Co5Ir2(111) (C2/m)
functional: DFT-r2SCAN
work function: 4.75 eV

OsRuSi4 (Cmce)
functional: DFT-HSE06
theoretical smallest direct gap: 1.45 eV
theoretical band-gap energy (incl. SOC): 1.37 eV

Ga9O2S13Tl3 (P-6)
functional: DFT-r2SCAN
theoretical band gap: 2.51 eV

Ni11OsP4(010) (P1), nonmagnetic calculation
functional: DFT-r2SCAN
γ_surf: 1.55 J/m2

La2O2(SO4) (C2/c)
functional: DFT-HSE06
theoretical smallest direct gap: 7.01 eV
density: 5.44 g/cm³
decomposition energy (negative if stable): -100 meV atom⁻¹
experimental value: band gap 5.3 eV (monoclinic), density 5.56 g/cm³ (directly measured density, not X-ray)

BiO6RaTeTl (F-43m)
functional: DFT-HSE06
theoretical band gap: 2.48 eV

Cs2Li5Bi2 (P-3m1)
functional: r²SCAN+rVV10
remark: with most of the surface rearranged
average surface energy γ_avg of the Wulff particle: 0.22 J/m2
percentage area of the main crystallographic form in the equilibrium habit: 40 %
flatness of the equilibrium crystal shape: 1.46
elongation of the equilibrium crystal shape: 1
sphericity of the Wulff shape: 0.86
formation energy of a 5 nm nanoparticle: -0.441 eV per atom

Ag2FeSnSe4 (Pmn21)
functional: r²SCAN+rVV10
highest magnetic moment on any atom: 3.31 μ_B
saturation magnetic polarisation Js: 0.00 T
energy of the lowest non-ferromagnetic order relative to the ferromagnetic state: -12 meV per magnetic atom

CuIn2LiS4 (I-4)
functional: DFT-HSE06
theoretical band gap: 2.03 eV

Hf10Ga3Sn2C6 (P-6m2)
functional: DFT-r2SCAN
density: 11.23 g/cm³
decomposition energy (negative if stable): 35 meV atom⁻¹
cohesive energy: 6.77 eV per atom
density of states at the Fermi level: 0.23 per eV per atom

Cd2FO4P (Pnnm)
functional: DFT-HSE06
formation enthalpy: -1.98 eV per atom

ordered NbSiAs0.5P0.5(001) (Pmma), slab: large
functional: the study of adsorption in BEEF-vdW (on RPBE's structures)
BEEF-vdW ensemble uncertainty in the H adsorption energy: 0.06 eV

CuP15 (P21/c)
functional: HSEsol
formation enthalpy: -0.04 eV per atom

HgO4Si2 (F-43m)
functional: DFT-r2SCAN
shear modulus μ: 63.1 GPa
Young's modulus E: 167 GPa

Ta5C3N3 (P-31m)
functional: DFT-r2SCAN
total magnetic moment per atom: 0.00 μB/atom

Ga6MoTi (P4/mmm)
functional: DFT-r2SCAN
bulk elastic modulus: 131 GPa

AlBePSe (P3m1)
functional: r²SCAN+rVV10
density: 3.19 g/cm³
decomposition energy (negative if stable): 48 meV atom⁻¹
cohesive energy: 4.26 eV per atom

LaCu3S3 (Pnma), (010) surface
functional: r²SCAN+rVV10
γ_surf: 0.83 J/m2

Ga4In3N8Tl (P-4)
functional: DFT-r2SCAN
formation enthalpy: -0.22 eV per atom

Cs2Pd3Se4 (Fmmm)
functional: r²SCANh
theoretical smallest direct gap: 2.03 eV
theoretical band-gap energy (incl. SOC): 1.80 eV
density: 5.64 g/cm³
decomposition energy (negative if stable): -99 meV atom⁻¹

ClNaO2Te2Th2 (I4/mmm)
functional: the study of doping limits (r²SCAN+rVV10, against HSE06's band edges)
p-type dopability limit above the valence band edge: 1.19 eV

B2CrO6 (P-1)
functional: DFT-r2SCAN
formation enthalpy: -2.10 eV per atom

Ga2Ni3Si4(101) (Immm), sites: 2
functional: the study of adsorption in the RPA (on RPBE's orbitals and structures)
ΔE_RPA (top − best non-top site) for H adsorption: 0.02 eV
RPA energy of CO bound to a single surface atom minus that at its lowest-energy other site: -0.30 eV

C2HgPS2Ta4 (P-6m2)
functional: DFT-r2SCAN
formation enthalpy: -0.82 eV per atom

As20KSc21Te10Zr4 (C2/m)
functional: DFT-r2SCAN
mean atomic volume: 25.5 A^3/atom

Mg3TeO6 (C2/c)
functional: DFT-HSE06
theoretical band gap: 4.62 eV

epsilon-Bi2O3
functional: the study of doping limits (r²SCAN, against HSE06's band edges)
p-type dopability limit above the valence band edge: 1.21 eV
n-type doping limit below the conduction band minimum: 0.55 eV

IrSi2(111) (Fm-3m)
functional: DFT-r2SCAN
γ_surf: 1.13 J/m2

Zn5BeGa2Al10O24 (C2)
functional: DFT-r2SCAN
Young's modulus E: 279 GPa

CuLiO2 (R-3m)
functional: DFT-HSE06
theoretical smallest direct gap: 2.73 eV

W2MoAu2Si5 (Pmmn), temperature: 800
functional: PET-MAD, by heating in classical dynamics
onset temperature of the first change in average crystal symmetry in MD heating runs using a universal machine-learning potential: 125 K

NaReN2 (P63/mmc)
functional: r²SCAN+rVV10
total magnetic moment per atom: 0.00 μB/atom